YB3O6 (space group Ibam), B vacancy, site 4b at 0.5 0 0.25, in the growth that favours it most by r2SCAN with HSE06 band edges (remark: further charges may be stable) -> formation energy (charge +3, Fermi level at VBM) 3.94 eV, formation energy (charge +2, Fermi level at VBM) 3.87 eV, formation energy (charge +1, Fermi level at VBM) 4.40 eV, formation energy (charge 0, Fermi level at VBM) 5.64 eV, formation energy (charge -1, Fermi level at VBM) 7.30 eV, formation energy (charge -2, Fermi level at VBM) 8.83 eV
Mg2SnSiP4 (space group I-4), Li on the Mg site (LiMg), Wyckoff position 2c at (0, 0.5, 0.25), growth conditions giving the defect its lowest formation energy by r2SCAN with HSE06 band edges (remark: further charges may be stable) -> formation energy (charge 0, Fermi level at VBM) 1.31 eV, formation energy (charge -1, Fermi level at VBM) 1.82 eV
indium orthovanadate-III, interstitial vanadium, at the defect's most favorable μ limit by r2SCAN with HSE06 band edges -> formation energy (charge +5, Fermi level at VBM) -8.94 eV, formation energy (charge +4, Fermi level at VBM) -8.02 eV, formation energy (charge +3, Fermi level at VBM) -5.58 eV, formation energy (charge +2, Fermi level at VBM) -3.78 eV, formation energy (charge +1, Fermi level at VBM) -1.22 eV
rock-salt strontium monosulfide (space group Fm-3m), interstitial Sr (Sr_i), at the defect's most favorable μ limit by r2SCAN+rVV10 with HSE06 band edges (remark: further charges may be stable) -> formation energy (charge +2, Fermi level at VBM) -1.36 eV, formation energy (charge +1, Fermi level at VBM) 1.82 eV